DFT results

cubic La2Zr2O7(110) with a cubic GaP(110) overlayer was studied in r²SCAN+rVV10, where its work of interfacial separation equals 0.888 J m⁻², its minimum interfacial distance equals 1.92 Å and its interface dipole potential equals 1.79 eV.

Within r²SCAN+rVV10, tetragonal Na3PaF8(110) with a monoclinic Cu2SiSe3(010) overlayer is found to have a work of interfacial separation of 0.675 J m⁻², a minimum interfacial distance of 1.63 Å and an interface dipole potential of 1.38 eV.